Calculated properties

RbH2I (Pmmn) / rVV10 (remark: doubtful) / electron effective mass 0.58 m_e
rhombohedral Zn7S2Se3Te2 (R3m, no. 160) / r2SCAN meta-GGA / electron effective mass 0.15 m_e
tetragonal RbBe4As3 (P4/mmm, no. 123) / r2SCAN meta-GGA / electron effective mass 0.38 m_e
tetragonal MgY2ZrN4 (I-42m, no. 121) / r2SCAN meta-GGA / electron effective mass 0.85 m_e
tetragonal Sr2ScO3H (I4mm, no. 107) / r2SCAN+D3(BJ) / electron effective mass 1.95 m_e
monoclinic NaLi2N9 (C2/m, no. 12) / r2SCAN meta-GGA / electron effective mass 1.34 m_e
Sr4OSe3 (R-3m) / r2SCAN+D3(BJ) / electron effective mass 0.42 m_e
SrPbHg2O2S2 (P3m1) / rev-vdW-DF2 / electron effective mass 0.25 m_e
rhombohedral SnPb3SeTe3 (R3m, no. 160) / DFT-LDA (remark: doubtful: the gap is so narrow that the bands may be inverted) / electron effective mass 0.10 m_e
rhombohedral Ag2Li2SrP2 (R-3m, no. 166) / r2SCAN meta-GGA / electron effective mass 0.34 m_e
monoclinic In3Al4SbAs6 (Cm, no. 8) / PBEsol+D3 (remark: doubtful: the gap is so narrow that the bands may be inverted) / electron effective mass 0.05 m_e
rhombohedral PbGe4S2Se3 (R3m, no. 160) / DFT (PBEsol) (remark: doubtful: the gap is so narrow that the bands may be inverted) / electron effective mass 0.12 m_e